Crystal, Symmetry, System, Functional, Result
Chevrel-phase Mo6S8Sm(11-20) slab, -, "top layer a half layer of S, then a half layer of S and Mo", DFT (r2SCAN), outer atoms move out from slab middle (S) 0.08 Å
4H hexagonal silver(10-11) slab, -, "top layer a half layer of Ag, then Ag and Ag", DFT (r2SCAN), outer atoms move out from slab middle (Ag) -0.14 Å
Cr2Te4Ti(100) slab, "C2/m, monoclinic", "top layer a half layer of Ti, then Te", r2SCAN+rVV10, outer atoms move out from slab middle (Ti) -0.28 Å
Laves phase Cu3Mg2Si(10-10) slab, -, "top layer Mg2Cu, then 2 Cu", DFT (r2SCAN), outer atoms move out from slab middle (Mg) 0.02 Å; outer atoms move out from slab middle (Cu) -0.06 Å